Calculations on Mo(PF3)6 adsorbed on the Cl-precovered (2.4 nm⁻²), Si-terminated (112) surface of tetragonal MoSi2 (surface cell area 1.65 nm²) with rev-vdW-DF2 yield a longest Mo-P bond length within the adsorbate of 2.37 Å and a longest F-P bond length within the adsorbate of 1.58 Å.